DFT results

## the reaction CH3CH(CH2)CH3* → CH3C(CH2)CH3* + H* on Al-terminated θ-CuAl2(001)
rev-vdW-DF2 results
remark: not checked against measurements
reaction energy for separately adsorbed reactants and products: 0.27 eV